DFT results

rock-salt RbF [Fm-3m] by PBE+D3(BJ) (remark: doubtful: it includes the strain energy of another functional's geometry) => energy relative to the Pm-3m phase -77.42 meV atom⁻¹
ordered CdS0.5Se0.5 [P3m1, #156], +2% uniaxial strain along [0001] by DFT (PBE) => average lateral strain -0.593 %
Co3Ni2Si10 [I4/mmm], -0.8% biaxial strain in the (110) plane by r2SCAN meta-GGA => mean density of states in a window of roughly ±0.4 eV centred on EF 0.200 states/eV per atom
Cs2RbPb3I9 (cesium rubidium lead iodide) [P-3m1, #164] by DFT (PBE) => electron band mass 0.18 m0
LiTaN2 (lithium tantalum nitride) [R-3m, #166] by TPSS (remark: doubtful: it includes the strain energy of another functional's geometry) => E_f -0.86 eV atom⁻¹
SiO2 [P6222], -0.8% biaxial strain in the (10-10) plane by DFT (PBE) => electron band mass 0.52 m0 [experimental value: SiO2 (amorphous): electron mass = 0.5 m_e (film, tunnelling effective mass, thermally grown thin oxide, Fowler-Nordheim tunnelling)]
In3Cu5O4 [Cm] by DFT (PBE) (remark: doubtful) => mean density of states in a window of roughly ±0.4 eV centred on EF 0.219 states/eV per atom
Ag-In-Bi compound Ag5In3Bi4 [Pmm2, #25] by DFT (PBEsol) => theoretical density 9.949 g/cm^3, mean distance to the closest neighbouring atom 2.996 Å, lattice constant a 4.271 Å, lattice parameter b 4.278 Å, c-axis length 15.71 Å, mean distance between the Bi site and its first-shell neighbors 3.144 Å
ordered InSe0.5S0.5 [P-3m1, #164] by HSE06@PBE => calculated energy gap 1.22 eV
Ga2BP3 [Imm2, #44], at 10 GPa by GLLB-SC => directional harmonic mean hole mass ⟨1/mh*⟩⁻¹ 0.268 m0
TaNbAsP [Imm2, #44] by DFT (PBEsol) => largest Nb–ligand distance in the first coordination shell 2.585 Å
RuPdGe (ruthenium palladium germanide) [P4/nmm, #129], +1.5% biaxial strain in the (001) plane by PET-OMat-S (machine-learned potential) => cell volume per atom 15.7 A^3/atom
AlIn5As6 (aluminum indium arsenide) [Cm, #8] by DFT (PBEsol) => shortest bond length from As to its first coordination sphere 2.478 Å, largest As–ligand distance in the first coordination shell 2.648 Å
YLuO3 (yttrium lutetium oxide) [R32, #155], -2% biaxial strain in the (11-20) plane by DFT (PBE) => cell volume per atom 14.1 A^3/atom
MgCdSSe [Pmm2] by HSE06 hybrid DFT => calculated minimum direct energy gap 2.546 eV
ScGe2SbTe5 [P3m1] by rVV10 => cell volume per atom 30.5 A^3/atom
Tl2TeCl6 [Fm-3m, #225] by DFT-LDA => lattice constant a 9.708 Å, theoretical density 5.437 g/cm^3, mean distance to the closest neighbouring atom 2.712 Å [experimental value: a = 10.13 Å (K2PtCl6 type (J1_1))]
Pd-Au compound PdAu3 [C2/m, #12], +0.8% biaxial strain in the (100) plane by DFT (PBE) => cell volume per atom 17.3 A^3/atom
CoNiSi2 (cobalt nickel silicide) [Pmm2, #25] by DFT (PBEsol) => lattice constant a 2.866 Å, lattice parameter b 3.290 Å, c-axis length 4.705 Å, theoretical density 6.504 g/cm^3, mean distance to the closest neighbouring atom 2.337 Å
BiSbS3, atomically thin sheet, +0.75% uniaxial strain in its plane, at right angles to a shortest lattice vector by DFT-LDA (remark: doubtful) => ionisation energy 6.02 eV
AgCrHfS4 (silver chromium hafnium sulfide) [P2/m, #10], -0.8% uniaxial strain along [100] by DFT (PBE) => net spin moment 0.43 Bohr magnetons per atom
Ca2SbH [P-6m2], at 6 GPa by optB88-vdW => cell volume per atom 29.1 A^3/atom
Pb2TiSnO6 (lead titanium tin oxide) [Fm-3m, #225], +2% uniaxial strain along [110] by MACE-MPA-0 (machine-learned potential) => cell volume per atom 13.4 A^3/atom
ordered Sc0.5In0.5N [R-3m, #166] by GW (G₀W₀@PBE) => calculated energy gap 2.64 eV